a-SiO2 (4.1 OH/nm²), band of the symmetric Si-O stretch of OH bonded to Si (one mode per cell) at the reacting site after the step O-H* + SiMe3Cl → O-SiMe3* + HCl, cell area 1.5 nm²
functional: DFT (PBEsol)
remark: one small patch, and a learned potential made the glass; the product may have lower forms
average length of the stretching bonds: 1.635 Å